1. ZnCdMg6O8 (space group #123), (001)-plane biaxial strain: +1.5%, cell clamped out of plane: HSE06@PBE calculated band gap 2.78 eV